{"formula": "In2Ru", "sg": "P4/mmm", "case": "(100)-oriented surface", "xc": "r²SCAN", "work function [eV]": 4.1}
{"formula": "Al2Ag4Y", "sg": "I4/mmm", "xc": "r²SCAN", "magnetic moment [μB per atom]": 0.0}
{"formula": "Nb5Ca2O9", "sg": "P4/mmm", "case": "(001)-oriented surface", "xc": "r²SCAN", "surface energy [J/m²]": 1.0}
{"formula": "TcTi3", "sg": "Immm", "xc": "r²SCAN", "density [g/cm³]": 6.23, "energy above competing phases [meV/atom]": -15, "cohesive energy [eV/atom]": 5.40, "states at Fermi level [per eV per atom]": 1.03}
{"formula": "WCaO4", "sg": "P2/c", "case": "(010)-oriented surface, against: InP", "xc": "HSE06, as a correction to r2SCAN+U", "ionisation energy by HSE06 [eV]": 8.16, "electron affinity by HSE06 [eV]": 3.20}
{"formula": "K2CuNbSe4", "sg": "Fddd", "case": "(001) surface", "xc": "r2SCAN+rVV10", "surface energy [J/m²]": 0.2}
{"formula": "Ir5NiSc2B2", "sg": "P4/mbm", "case": "no spin", "xc": "r²SCAN", "volume [Å³ per atom]": 13}
{"formula": "ordered BiTe0.5S2.5", "sg": "Pbam", "xc": "r2SCAN+rVV10", "volume [Å³ per atom]": 24}
{"formula": "PdLi2Br4", "sg": "C2/m", "case": "(20-1)-oriented surface", "xc": "the study of adsorption in HSE06 (starting from r2SCAN+rVV10's structures)", "adsorption energy of CO by HSE06 [eV]": -0.171}
{"formula": "Pt4SrSi4", "sg": "I422", "xc": "r²SCAN", "density [g/cm³]": 9.97, "energy above competing phases [meV/atom]": -10, "cohesive energy [eV/atom]": 5.67, "states at Fermi level [per eV per atom]": 0.14}
{"formula": "NiCeC2", "sg": "Amm2", "xc": "r²SCAN", "Young's modulus [GPa]": 213}
{"formula": "V3Ga2N", "sg": "P4132", "xc": "r2SCAN+rVV10, Reuss's bound at 300 K", "Reuss bulk modulus at 300 K by r2SCAN [GPa]": 209.4}